First-principles data

When ordered Zr0.5Ti0.5Si2 in F222 (under uniaxial strain of -2.4% in the [100] direction) is calculated with DFT (PBE), the electronic density of states near the Fermi level (within about 0.2 eV) is 0.359 states/eV per atom, the strain energy per atom is 8.054 meV atom⁻¹ and the axial stress under uniaxial loading (tensile positive) is -6.919 GPa. When orthorhombic Ca2Si in Pnma (under uniaxial strain of -3% in the [010] direction) is calculated with PW91, the hole effective mass (harmonic mean over directions) is 0.476 m_e. We ran HSE06@PBE on ZnSn3O4 in P4mm (at 3 GPa) and found that its calculated band-gap energy is 0.8 eV. When ordered Ca0.5Ba0.5ZrO3 in P4mm is calculated with rigid-ion Morse (force field) (remark: doubtful; without LO-TO splitting), the highest phonon wavenumber at q = 0 (without LO–TO splitting) is 923 cm-1. When NiAg in P-6m2 is calculated with revPBE (remark: without LO-TO splitting), the highest phonon wavenumber at q = 0 (without LO–TO splitting) is 232 cm-1. When TaMoS3Se in P3m1 (ε_biax = +1.6% in the (0001) plane, all other strains zero) is calculated with rev-vdW-DF2, the mean NN distance is 2.477 Å, the shortest Ta–neighbor distance in the first coordination shell is 2.478 Å and the longest center-to-vertex distance in the Ta coordination polyhedron is 2.481 Å. We ran DFT (PBE) on Fe2CoPt5Ni2 in P4mm (+1% biaxial strain parallel to (100)) and found that its average volume per atom is 14 Å³/atom. When Mg4V2O9 in P-3c1 is calculated with hybrid DFT (HSE06), the calculated band-gap energy is 3.4 eV. We ran DFT (LDA) on ordered Sn0.1Si0.4Ge0.5 in I-4m2 (-3.6% biaxial strain parallel to (001)) and found that its average volume per atom is 21 Å³/atom. When wurtzite SiC is calculated with PBE+D3(BJ), the ΔE (vs. P3m1 phase) is 4.06 meV atom⁻¹. We ran DFT (PBEsol) on MgZnO2 in Pmc21 (+1.6% uniaxial strain along [100], other dimensions held) and found that its lowest optical phonon frequency at Γ (imaginary shown as negative) is 100.3 cm-1. We ran DFT (PBEsol) on LiNbO3 in R3m and found that its lowest optical phonon frequency at Γ (imaginary shown as negative) is 142.0 cm-1. When Ni3Cu2Al5 in P4/mmm (under uniaxial strain of -1.5% in the [110] direction) is calculated with DFT (PBEsol) (remark: doubtful: the k-mesh, or the interpolation on it, may be too coarse), the electronic density of states near the Fermi level (within about 0.2 eV) is 0.266 states/eV per atom. We ran PET-MAD-S 1.6 (machine-learned potential) on ordered PbS0.5Se0.5 in R-3m and found that its average volume per atom is 28 Å³/atom. We ran hybrid DFT (HSE06) on a sheet of WZrS3Se (keeping the WMoS3Se lattice) (remark: doubtful) and found that its work function Φ is 5.8 eV. When Pb2SnTiO6 in Pmm2 is calculated with SevenNet-0 (machine-learned potential), the bulk modulus K is 63 GPa.